Formula	Space group	Theory	Result
LaLi₂BiS₄	No. 10	DFT (r2SCAN)	ρ 4.573 g/cm^3; avg. NN distance rNN 2.779 Å; length of lattice vector a 6.677 Å; b-axis lattice constant 4.058 Å; lattice constant c 7.011 Å; cell angle beta (conventional cell) 110.5 °
In₂Ga₃P₅	No. 8	hybrid DFT (HSE06)	ρ 4.415 g/cm^3; avg. NN distance rNN 2.401 Å; length of lattice vector a 13.18 Å; b-axis lattice constant 3.974 Å; lattice constant c 9.771 Å; cell angle beta (conventional cell) 119.2 °
Y₃ScS₄	No. 221	DFT-PBEsol	ρ 4.662 g/cm^3; avg. NN distance rNN 2.696 Å; length of lattice vector a 5.391 Å; average distance from the Y site to its 6 nearest neighbors 2.696 Å
Sr₄In₂Ag₆Sn₃Ge₅	No. 42	DFT (r2SCAN)	ρ 6.817 g/cm^3; avg. NN distance rNN 2.826 Å; length of lattice vector a 8.842 Å; b-axis lattice constant 8.974 Å; lattice constant c 23.90 Å; d_avg (Ag site to first-shell neighbours) 2.802 Å
Ca₃Re₂O₇	No. 139	DFT (r2SCAN)	ρ 6.723 g/cm^3; avg. NN distance rNN 2.064 Å; length of lattice vector a 3.834 Å; lattice constant c 20.32 Å; average distance from the Re site to its 6 nearest neighbors 1.963 Å
Pd3Si4	C2/m	DFT (r2SCAN)	ρ 6.495 g/cm^3; avg. NN distance rNN 2.438 Å; length of lattice vector a 11.95 Å; b-axis lattice constant 3.671 Å; lattice constant c 5.053 Å; cell angle beta (conventional cell) 95.56 °
MgHgZn₂TeSe₃	No. 1	hybrid DFT (HSE06)	ρ 5.571 g/cm^3; avg. NN distance rNN 2.535 Å
VSi	Fm-3m	DFT (r2SCAN)	ρ 4.549 g/cm^3; avg. NN distance rNN 2.434 Å; length of lattice vector a 4.868 Å; smallest separation between any vanadium atom and another atom 2.434 Å
SiBiS	No. 12	r²SCAN+rVV10	ρ 5.626 g/cm^3; avg. NN distance rNN 2.342 Å; length of lattice vector a 14.80 Å; b-axis lattice constant 3.265 Å; lattice constant c 7.179 Å; cell angle beta (conventional cell) 113.7 °
Ta6CAs5	Amm2	DFT (r2SCAN)	ρ 11.79 g/cm^3; avg. NN distance rNN 2.356 Å; length of lattice vector a 6.828 Å; b-axis lattice constant 8.481 Å; lattice constant c 7.161 Å; average distance from the As site to its 5 nearest neighbors 2.619 Å
Cu₃Ag	No. 25	DFT (r2SCAN)	ρ 9.512 g/cm^3; avg. NN distance rNN 2.569 Å; length of lattice vector a 2.683 Å; b-axis lattice constant 4.265 Å; lattice constant c 4.555 Å; average distance from the Cu site to its 12 nearest neighbors 2.638 Å
CsZn₄Bi₃	No. 123	DFT (r2SCAN)	ρ 7.100 g/cm^3; avg. NN distance rNN 2.938 Å; length of lattice vector a 4.560 Å; lattice constant c 11.49 Å; average distance from the Zn site to its 9 nearest neighbors 3.086 Å
SnWSe₄	No. 12	r²SCAN+rVV10	ρ 7.053 g/cm^3; avg. NN distance rNN 2.564 Å; length of lattice vector a 13.50 Å; b-axis lattice constant 3.597 Å; lattice constant c 6.792 Å; cell angle beta (conventional cell) 118.0 °
CdZrCu₄	No. 216	DFT (r2SCAN)	ρ 8.832 g/cm^3; avg. NN distance rNN 2.619 Å; length of lattice vector a 7.009 Å; average distance from the Cd site to its 16 nearest neighbors 2.938 Å
InAlS₂	No. 8	DFT (r2SCAN)	ρ 3.443 g/cm^3; avg. NN distance rNN 2.411 Å; length of lattice vector a 6.040 Å; b-axis lattice constant 12.33 Å; lattice constant c 6.099 Å; cell angle beta (conventional cell) 119.0 °
MgGa₂Se₃Te	No. 5	hybrid DFT (HSE06)	ρ 4.575 g/cm^3; avg. NN distance rNN 2.478 Å; length of lattice vector a 8.236 Å; b-axis lattice constant 11.08 Å; lattice constant c 8.408 Å; cell angle beta (conventional cell) 90.92 °
Co6Pd2Sn3Sb	Pmm2	DFT-PBEsol	ρ 9.199 g/cm^3; avg. NN distance rNN 2.525 Å; length of lattice vector a 4.284 Å; b-axis lattice constant 5.044 Å; lattice constant c 8.723 Å; average distance from the Co site to its 10 nearest neighbors 2.548 Å
IrTl₂BiO₈	No. 65	DFT (r2SCAN)	ρ 9.489 g/cm^3; avg. NN distance rNN 2.029 Å; length of lattice vector a 6.916 Å; b-axis lattice constant 7.157 Å; lattice constant c 6.632 Å; average distance from the Tl site to its 6 nearest neighbors 2.239 Å
AsGa3N4	Pmm2	DFT (r2SCAN)	ρ 5.666 g/cm^3; avg. NN distance rNN 1.967 Å; length of lattice vector a 3.210 Å; b-axis lattice constant 6.751 Å; lattice constant c 4.599 Å; average distance from the As site to its 4 nearest neighbors 2.161 Å
phi-AgIn₂	No. 140	DFT (r2SCAN)	ρ 8.323 g/cm^3; avg. NN distance rNN 2.930 Å; longest Ag–neighbour distance in the first coordination sphere 2.961 Å
CoPdAs	No. 62	DFT (r2SCAN)	ρ 9.874 g/cm^3; avg. NN distance rNN 2.367 Å; length of lattice vector a 6.500 Å; b-axis lattice constant 3.647 Å; lattice constant c 6.818 Å; smallest separation between any palladium atom and another atom 2.539 Å
Ag2As2SeS	Pc	r²SCAN+D3(BJ)	ρ 6.336 g/cm^3; avg. NN distance rNN 2.381 Å; length of lattice vector a 6.242 Å; b-axis lattice constant 6.387 Å; lattice constant c 6.267 Å; cell angle beta (conventional cell) 90.15 °
SrPdGa	No. 189	DFT-PBEsol	ρ 6.794 g/cm^3; avg. NN distance rNN 2.850 Å; length of lattice vector a 7.235 Å; lattice constant c 4.266 Å; average distance from the Ga site to its 12 nearest neighbors 3.093 Å
NbSnPtSe₆	No. 146	r²SCAN+rVV10	ρ 6.637 g/cm^3; avg. NN distance rNN 2.542 Å; length of lattice vector a 6.526 Å; lattice constant c 17.92 Å; average distance from the Se site to its 3 nearest neighbors 2.633 Å